* Ag6PtF12 (silver platinum fluoride) (R-3), (10-11) surface, top layer F, then AgF: DFT (r2SCAN) workfunction 6.21 eV